| compound | system | functional | remark | result |
|---|---|---|---|---|
| reconstructed adsorbate-free β-Si3N4(0001) | one impact of a neutral 5 eV Cl atom, target at 0 K, bombarded at normal incidence, line of incidence 1.78 Å from N (0.8 Å below the surface) and 0.46 Å from Si (1.9 Å below), depth zero at the highest host atom, negative on the vacuum side | r2SCAN molecular dynamics | one trajectory, not a mean | projectile–nearest-atom separation at 80.2 fs 2.25 angstrom; projectile–nearest-atom separation at 97.5 fs 2.22 angstrom; projectile–nearest-atom separation at 115 fs 2.13 angstrom; projectile–nearest-atom separation at 136.6 fs 2.14 angstrom; projectile–nearest-atom separation at 189.9 fs 2.16 angstrom; projectile–nearest-atom separation at 232 fs 2.24 angstrom |
| adsorbate-free W(110) | one impact of a neutral 50 eV Ar atom, normal incidence, aimed 0.1 Å from the center of the widest gap in the top layer, impact parameters 1.57 and 1.73 Å to two top-layer W atoms, slab temperature 0 K, depth measured from the topmost host atom (negative above it) | r2SCAN molecular dynamics | one trajectory, not a mean | projectile–nearest-atom separation at 28.1 fs 1.71 angstrom; projectile–nearest-atom separation at 34.8 fs 1.71 angstrom; projectile–nearest-atom separation at 39.3 fs 1.48 angstrom; projectile–nearest-atom separation at 61 fs 2.00 angstrom; projectile–nearest-atom separation at 93 fs 2.82 angstrom; projectile–nearest-atom separation at 112.5 fs 3.31 angstrom |
| adsorbate-free Mo(110) | one impact of a neutral 50 eV Ar atom, polar angle of incidence 75°, impact parameters of 1.83 Å and 1.43 Å with respect to two first-layer Mo atoms, surface temperature 0 K, depth counted downward from the top host atom | r2SCAN molecular dynamics | one trajectory, not a mean | projectile–nearest-atom separation at 26 fs 3.22 angstrom; projectile–nearest-atom separation at 30.2 fs 3.21 angstrom; projectile–nearest-atom separation at 63.9 fs 2.12 angstrom; projectile–nearest-atom separation at 76.9 fs 1.98 angstrom; projectile–nearest-atom separation at 89.9 fs 2.32 angstrom; projectile–nearest-atom separation at 119.9 fs 2.99 angstrom |
| initially clean Si(100)-p(2×2) buckled-dimer surface with F at a coverage of 13.5 × 10¹⁴ cm⁻² | one impact of a neutral 25 eV Kr atom, normal incidence, aimed 0.1 Å from the highest Si atom, on a line passing 1.30 Å from F 0.8 Å above the top and 1.50 Å from F 0.6 Å above the top, slab at 0 K, depth measured below the host's highest atom, negative above it | r2SCAN molecular dynamics | one trajectory, not a mean | projectile–nearest-atom separation at 1.3 fs 3.36 angstrom; projectile–nearest-atom separation at 9.8 fs 2.77 angstrom; projectile–nearest-atom separation at 18.5 fs 2.26 angstrom; projectile–nearest-atom separation at 27.9 fs 1.98 angstrom; projectile–nearest-atom separation at 34.7 fs 1.75 angstrom; projectile–nearest-atom separation at 46 fs 2.04 angstrom |
| rearranged form of amorphous SiO2 with F | one impact of a neutral 25 eV Ar atom, incident along the normal, aimed at a point 0.1 Å from the highest atom, which is F, on a line that passes 0.10 Å from F 0.8 Å above the top and 1.02 Å from Si 0.4 Å below the top, slab at 0 K, depths below the host's highest atom, negative above it | r2SCAN molecular dynamics | one trajectory, not a mean; a learned potential made the glass | projectile–nearest-atom separation at 109.3 fs 2.80 angstrom; projectile–nearest-atom separation at 309.9 fs 3.11 angstrom; projectile–nearest-atom separation at 513.9 fs 2.71 angstrom; projectile–nearest-atom separation at 708.9 fs 2.81 angstrom; projectile–nearest-atom separation at 945.9 fs 3.53 angstrom |
| reconstructed amorphous Al2O3 with F | one impact of a neutral 50 eV Ar atom, incident along the normal, aimed at a point 0.1 Å from the middle of the widest gap between the top atoms, trajectory axis 0.39 Å from Al sitting 1.4 Å below the top and 1.55 Å from O sitting 0.9 Å below the top, slab temperature 0 K, depth below the host's uppermost atom (above it counts as negative) | r2SCAN molecular dynamics | one trajectory, not a mean; a learned potential made the glass | projectile–nearest-atom separation at 33.1 fs 2.22 angstrom; projectile–nearest-atom separation at 52.9 fs 2.57 angstrom; projectile–nearest-atom separation at 102.1 fs 2.68 angstrom; projectile–nearest-atom separation at 124.8 fs 2.78 angstrom; projectile–nearest-atom separation at 146.2 fs 2.56 angstrom; projectile–nearest-atom separation at 187.4 fs 3.21 angstrom |
| Si0.5Ge0.5(100)-(2×1), with one Cl on each dimer atom | one impact of a neutral 50 eV Kr atom, incident along the normal, on a line that passes 0.53 Å from Cl 2.0 Å above the top and 1.22 Å from Ge at the top, slab at 0 K, depths below the host's highest atom, negative above it | r2SCAN molecular dynamics | one trajectory, not a mean | projectile–nearest-atom separation at 0.8 fs 3.80 angstrom; projectile–nearest-atom separation at 6.7 fs 3.18 angstrom; projectile–nearest-atom separation at 12.6 fs 2.56 angstrom; projectile–nearest-atom separation at 18.6 fs 1.99 angstrom; projectile–nearest-atom separation at 25.3 fs 1.62 angstrom; projectile–nearest-atom separation at 26.4 fs 1.61 angstrom |
| pristine (100) facet of TiN | one impact of a neutral 35 eV Ar atom, incident normally, aim point 0.1 Å from the uppermost atom, N, path passing top-level N at 0.10 Å and Ti 2.2 Å below the top at 0.10 Å, slab at 0 K, depth is distance below the host's highest atom, negative above it | r2SCAN molecular dynamics | one trajectory, not a mean | projectile–nearest-atom separation at 37.2 fs 1.50 angstrom; projectile–nearest-atom separation at 63.5 fs 2.37 angstrom; projectile–nearest-atom separation at 100.1 fs 2.26 angstrom; projectile–nearest-atom separation at 113.6 fs 2.35 angstrom; projectile–nearest-atom separation at 124.9 fs 3.04 angstrom; projectile–nearest-atom separation at 146.8 fs 4.34 angstrom |
| bare monoclinic HfO2(-111) | one impact of a neutral 25 eV Br atom, incident along the normal, aimed at a point 0.1 Å from the highest Hf atom, on a line that passes 1.69 Å from O at the top and 0.10 Å from Hf 0.9 Å below the top, slab at 0 K, depths below the host's highest atom, negative above it | r2SCAN molecular dynamics | one trajectory, not a mean | projectile–nearest-atom separation at 53.3 fs 2.18 angstrom; projectile–nearest-atom separation at 72.8 fs 2.54 angstrom; projectile–nearest-atom separation at 92.2 fs 3.03 angstrom; projectile–nearest-atom separation at 113.1 fs 3.29 angstrom; projectile–nearest-atom separation at 134.4 fs 3.72 angstrom |